First-principles data

| compound | space group | functional | result |
|---|---|---|---|
| C2 Y3 | No. 164 | DFT (r2SCAN) | density of states within about 0.2 eV of the Fermi level 0.325 states/eV per atom |
| Au1 In1 Ni1 Sn1 | No. 12 | DFT (PBEsol) | volume 19.2 Å³ per atom |